Compound & System & Functional & Remark & Result \\
\hline
bare RuAl(110) & Cl atom (in Cl3Ti; bonded to Ti, and to Ru of the surface; one of 3 alike) of reacted TiCl4 (split into Cl3Ti (on Al and Ru) and Cl (on Al and Ru)), coverage 1.00 per nm² & r2SCAN ΔSCF on r2SCAN+rVV10 geometries & its lab check passed, but had no case like this; other products may be lower & BE(Cl 2p3/2) relative to the Fermi edge with single-line experimental calibration 198.71 eV \\
clean (100) surface of TiN & Cl atom (bonded to Ti of the surface; one of 2 alike) of the adsorbed product of the step MoO2Cl* → MoO2* + Cl* (earlier: MoO2Cl2 dissociates at its bond to Cl), adsorbed at an areal density of 0.86/nm² & r2SCAN ΔSCF on r2SCAN+rVV10 geometries & its lab check passed, but had no case like this; the product may have lower forms & BE(Cl 2p3/2) relative to the Fermi edge with single-line experimental calibration 197.94 eV \\
bare Ru(0001) surface & Cl atom (bonded to 3 Ru of the surface; one of 3 alike) of reacted GeCl4 (split into ClGe (on Ru) and 3 × Cl (on Ru)), adsorbed at an areal density of 0.99/nm² & PBEsol ΔSCF on r2SCAN+rVV10 geometries & its lab check passed, but had no case like this; other products may be lower & BE(Cl 2p3/2) relative to the Fermi edge with single-line experimental calibration 198.92 eV \\
adsorbate-free Si(100) with buckled Si-Si dimers in a p(2×2) arrangement & Cl atom (bonded to Si of the surface) of the adsorbed product of the step MoO2Cl2 → MoO2Cl* + Cl*, adsorbed at an areal density of 0.85/nm² & r2SCAN ΔSCF on r2SCAN+rVV10 geometries & its lab check passed, but had no case like this; the product may have lower forms; less sure, as electrons probably drifted into a level that the hole pulls down & binding energy E$_{b}$ of the chlorine 2p3/2 level with respect to the vacuum level of the surface without adsorbates (calibrated to one measured line) 204.00 eV \\
bare AlN(10-10) & Cl atom (bonded to 2 Al of the surface) of reacted AlCl3 (split into AlCl2 (on Al and N) and Cl (on Al)), coverage 1.08 per nm² & HSE06 ΔSCF on r2SCAN+rVV10 geometries & its lab check passed, but had no case like this; other products may be lower & binding energy E$_{b}$ of the chlorine 2p3/2 level with respect to the vacuum level of the surface without adsorbates (calibrated to one measured line) 203.64 eV \\
OH-terminated amorphous SiO$_{2}$ (4.1 OH nm⁻²) & Cl atom (bonded to Hf; accepting an H bond from O; one of 4 alike) of intact adsorbed HfCl4, adsorbed at an areal density of 0.69/nm² & PBEsol ΔSCF on r2SCAN+rVV10 geometries & its lab check passed, but had no case like this; one small patch, and a learned potential made the glass; the surface is metastable, as it has a lower form & binding energy E$_{b}$ of the chlorine 2p3/2 level with respect to the vacuum level of the surface without adsorbates (calibrated to one measured line) 204.16 eV \\
bare α-Al2O3(0001) & Cl atom (bonded to Ti) of intact adsorbed TiCl4, coverage 0.73 per nm² & r2SCAN ΔSCF on r2SCAN+rVV10 geometries & its lab check passed, but had no case like this; partly dissociated, with a bond stretched by over 18% & binding energy E$_{b}$ of the chlorine 2p3/2 level with respect to the vacuum level of the surface without adsorbates (calibrated to one measured line) 203.36 eV \\
OH-terminated amorphous HfO$_{2}$ (6.7 OH nm⁻²) & Cl atom (bonded to Mo; one of 2 alike) of intact adsorbed MoOCl4, adsorbed at an areal density of 0.84/nm² & PBEsol ΔSCF on r2SCAN+rVV10 geometries & its lab check passed, but had no case like this; one small patch, and a learned potential made the glass; at best metastable, as a reacted form is lower; a bond of the surface opens; less sure, as electrons probably drifted into a level that the hole pulls down & binding energy E$_{b}$ of the chlorine 2p3/2 level with respect to the vacuum level of the surface without adsorbates (calibrated to one measured line) 203.26 eV \\
bare Mo(110) surface & Cl atom (bonded to 3 Mo of the surface) of the adsorbed product of the step SiH2Cl2 → SiH2Cl* + Cl*, adsorbed at an areal density of 0.89/nm² & RPBE ΔSCF on r2SCAN+rVV10 geometries & its lab check passed, but had no case like this; the product may have lower forms & BE(Cl 2p3/2) relative to the Fermi edge with single-line experimental calibration 199.42 eV \\
bare Ir(111) surface & Cl atom (bonded to Al) of intact adsorbed AlCl3, adsorbed at an areal density of 0.98/nm² & PBEsol ΔSCF on r2SCAN+rVV10 geometries & its lab check passed, but had no case like this & BE(Cl 2p3/2) relative to the Fermi edge with single-line experimental calibration 198.17 eV \\
bare W(110) surface & Cl atom (bonded to 3 W of the surface) of reacted SiHCl3 (split into Cl2HSi (on W) and Cl (on W)), adsorbed at an areal density of 0.88/nm² & PBEsol ΔSCF on r2SCAN+rVV10 geometries & its lab check passed, but had no case like this; other products may be lower & BE(Cl 2p3/2) relative to the Fermi edge with single-line experimental calibration 199.69 eV \\
bare Al(111) surface & Cl atom (bonded to Hf; one of 2 alike) of intact adsorbed HfCl4, adsorbed at an areal density of 0.91/nm² & RPBE ΔSCF on r2SCAN+rVV10 geometries & its lab check passed, but had no case like this & BE(Cl 2p3/2) relative to the Fermi edge with single-line experimental calibration 198.61 eV \\
bare CoSi2(111), ending in a Si-Co-Si trilayer & Cl atom (bonded to Ti; Cl-Ti 2.24 Å) of intact adsorbed TiCl4, coverage 0.91 per nm² & PBEsol ΔSCF on r2SCAN+rVV10 geometries & its lab check passed, but had no case like this; at best metastable, as a reacted form is lower & BE(Cl 2p3/2) relative to the Fermi edge with single-line experimental calibration 197.97 eV \\
bare Co(0001) & Cl atom (bonded to 3 Co of the surface; one of 2 alike) of reacted SiCl4 (split into Cl2Si (on Co) and 2 × Cl (on Co)), coverage 1.19 per nm² & PBEsol ΔSCF on r2SCAN+rVV10 geometries & its lab check passed, but had no case like this; other products may be lower & BE(Cl 2p3/2) relative to the Fermi edge with single-line experimental calibration 198.70 eV \\
bare a-InGaZnO$_{4}$ surface & Cl atom (in CH3AlCl; bonded to Al) of reacted AlMe2Cl (split into CH3AlCl (on O) and CH3 (on O)), adsorbed at an areal density of 0.86/nm² & r2SCAN ΔSCF on r2SCAN+rVV10 geometries & its lab check passed, but had no case like this; one small patch, and a learned potential made the glass; other products may be lower & binding energy E$_{b}$ of the chlorine 2p3/2 level with respect to the vacuum level of the surface without adsorbates (calibrated to one measured line) 204.66 eV \\
bare Cu(111) surface & Cl atom (in ClMoO2; bonded to Mo) of the adsorbed product of the step MoO2Cl2 → MoO2Cl* + Cl*, adsorbed at an areal density of 1.14/nm² & RPBE ΔSCF on r2SCAN+rVV10 geometries & its lab check passed, but had no case like this; the product may have lower forms & BE(Cl 2p3/2) relative to the Fermi edge with single-line experimental calibration 198.54 eV \\
β-Si$_{3}$N$_{4}$ (0001) facet functionalized with NH$_{2}$ at 6.0/nm² and NH at 6.0/nm² & Cl atom (bonded to Al; accepting 2 H bonds from N) of intact adsorbed AlMe2Cl, adsorbed at an areal density of 0.67/nm² & HSE06 ΔSCF on r2SCAN+rVV10 geometries & its lab check passed, but had no case like this & binding energy E$_{b}$ of the chlorine 2p3/2 level with respect to the vacuum level of the surface without adsorbates (calibrated to one measured line) 202.55 eV \\
bare wurtzite ZnO(10-10) & Cl atom (in Cl3Hf; bonded to Hf) of the adsorbed product of the step HfCl4 → HfCl3* + Cl*, coverage 0.75 per nm² & HSE06 ΔSCF on r2SCAN+rVV10 geometries & its lab check passed, but had no case like this; the product may have lower forms & binding energy E$_{b}$ of the chlorine 2p3/2 level with respect to the vacuum level of the surface without adsorbates (calibrated to one measured line) 204.84 eV \\